Simulation summary

a-InGaZnO4 model prepared by cooling at 3 K/ps, O atom (bonded to 4 In and 1 Zn at 2.14 to 2.42 Å), non-defective cell, melt-quench realization 4
functional: HSE06 on r2SCAN geometries
remark: such values missed their lab check; a learned potential made the glass
oxygen-17 quadrupolar coupling C_Q: -2.43 MHz